First-principles data

HSE06 run on NaTbP2S6 [#2], (011) surface, terminated by S over Na, from the bulk band edges (remark: 4f levels left out) finished: ionization energy = 6.46 eV
r2SCAN run on Hf2VFe3 [#166], (10-11) surface, terminated by a half-occupied layer of Fe over Hf finished: outward displacement of the outermost Fe atoms relative to the slab centre = -0.20 Å
r2SCAN run on GaPAs (As fraction 0.375) [#186], random mixed crystal finished: heat of formation = -0.48 eV per atom
DD-RSH-CAM run on cadmium diphosphide (CdP2) [#33], Ge-on-P substitution (Ge_P), 4a position with (x, y, z) = (0.12, 0.44, 0.35) finished: (+/0) defect level above the top of the valence band = 0.21 eV, (+/0) defect level below the bottom of the conduction band = 1.95 eV, (0/-) defect level above the top of the valence band = 0.78 eV, (0/-) defect level below the bottom of the conduction band = 1.39 eV